Simulation summary

r2SCAN run on Hf3ZnC2 [P63/mmc] finished: shear modulus μ = 104 GPa, elastic modulus (E) = 254 GPa, Poisson's ratio = 0.23, calculated density = 11.5 g/cc, incompressibility K = 152 GPa, universal elastic anisotropy index = 0.34